Computed values

DFT-r2SCAN gives InSn2S4 (Cmmm) a compression modulus of 53 GPa.

HSEsol predicts that monoclinic Ag5MgBeAl5Te12 (C2) has a calculated density of 5.29 g/cm^3 and an E_compound − E_competing phases of 23 meV per atom.

DFT-r2SCAN predicts that the (10-10) face of trigonal Ti4Al2ON (P-3m1) has a surface formation energy of 1.70 J/m^2.

r²SCAN+rVV10 predicts that orthorhombic MnRhBi3 (Cmmm) has a total magnetic moment per atom of 0.00 μB per atom.

r²SCAN+rVV10 predicts that ZnBeTe2 (P-4m2) has a cell volume per atom of 25.2 Å^3/atom.

a search for hops corrected in HSE06 (with a learned potential, which alone relaxed some or all structures) predicts that CdNiPd3O8 (R-3m) (ion: Cu, by: interstitial, directions: 1) has a HSE06 migration barrier of interstitial Cu along the lowest-energy path of 1.47 eV.

Boltzmann equation in PET-MAD, on a structure that the potential relaxed and DFT didn't predicts that orthorhombic Ta5NbIr4Pt2Al4Sb2 (C222) (temperature: 300) has a proportion of lattice thermal conductivity due to interband phonon tunnelling at 300 K (Boltzmann transport, machine-learned interatomic potential) of 0.88 %, a Γ_4ph/Γ_total of heat-carrying modes (300 K, BTE, ML potential) of 4.1 %, a phonon mean free path at 50% cumulative lattice thermal conductivity at 300 K (BTE, machine-learning potential) of 101.1 nm, a κ_lat (a axis, 300 K, MLIP-BTE) of 18.07 W/(m K), a lattice thermal conductivity along the b axis at 300 K from the Boltzmann transport equation with a machine-learning potential of 12.42 W/(m K) and a κ_L along c at 300 K (MLIP-BTE) of 18.64 W/(m K).

DFT-r2SCAN predicts that trigonal Zr3SnB5 (P-3m1) has a calculated density of 6.65 g/cm^3, a cohesive energy E_c of 6.61 eV/atom and a D(E_F) of 0.14 per eV per atom.

r²SCAN+rVV10 predicts that In2GeI8 (C2/m) has a calculated density of 4.79 g/cm^3, an E_compound − E_competing phases of 30 meV per atom and a cohesive energy E_c of 2.41 eV/atom.

r²SCAN+rVV10 predicts that orthorhombic titanium dioxide (Pmmn) has a calculated density of 4.03 g/cm^3, an E_compound − E_competing phases of 69 meV per atom and a cohesive energy E_c of 6.85 eV/atom. As measured, TiO2 (rutile, P42/mnm) has a density of 4.25 g/cm³ (from X-ray cell) and a cohesive energy of 6.6 eV per atom.

r²SCAN+rVV10 predicts that monoclinic Rh2IrS4 (C2/m) has a calculated band gap E_g of 0.00 eV.

r²SCAN+rVV10 predicts that the (211) face of cubic MgHf3O (Pm-3m) has a work function φ of 3.79 eV.

a search for surface states (r²SCAN+rVV10) predicts that orthorhombic lead iodide (Pnnm) (remark: may differ on a face or cut of like energy) has a calculated surface E_g with a semi-local functional of 2.25 eV.

DFT-r2SCAN gives Sc3WRe5 (R-3m) (species: Ag O2) an energy given off on taking up solid Ag of 0.41 eV per Ag atom, a mass of Ag taken up in step 1 relative to initial sample mass of 4.3 %, a −ΔE_rxn for O2 uptake of 12.70 eV per molecule and an O2 uptake by weight in the first reaction step of 1.0 %.

DFT-r2SCAN gives L12 NiPt3 a total magnetic moment per atom of 0.00 μB per atom.

DFT-r2SCAN predicts that the (001) face of orthorhombic HfFeAs (Pnma) has a surface formation energy of 1.71 J/m^2.

DFT-r2SCAN gives Pd4VMo7N6 (P-6m2) a calculated band gap E_g of 0.00 eV.

r²SCAN+rVV10 gives tetragonal CsLiPt8Cd2In13 (P4/nmm) a calculated density of 10.42 g/cm^3, an E_compound − E_competing phases of 23 meV per atom, a cohesive energy E_c of 4.06 eV/atom and a D(E_F) of 0.32 per eV per atom.

DFT-HSE06 predicts that monoclinic ordered Ge2.5Si0.5As2 (C2/m) has a calculated E_g (direct) of 1.93 eV and a calculated band gap in the presence of spin-orbit coupling of 1.81 eV.

DFT-r2SCAN gives rhombohedral TlYSe2 (R-3m) a modulus of rigidity (G) of 25 GPa and a modulus of elasticity in tension of 64 GPa.

DFT-r2SCAN gives rhombohedral Zr6Tc3Ni13Si7 (R3m) an rms electron velocity at the Fermi level of 1.27 10⁵ m/s, a plasma frequency along the a axis of 1.29 eV, a plasma energy along the b direction of 1.29 eV and a c-axis plasma frequency of 1.68 eV.

DFT-HSE06 predicts that GeVO4 (Cmcm) has a cell volume per atom of 11.3 Å^3/atom.

DFT-HSE06 predicts that rhombohedral Sr4SnO6 (R-3c) has a calculated E_g (direct) of 4.79 eV.

r²SCAN+D4 predicts that monoclinic bismuth vanadate (P21/m) has a total magnetic moment per atom of 0.00 μB per atom.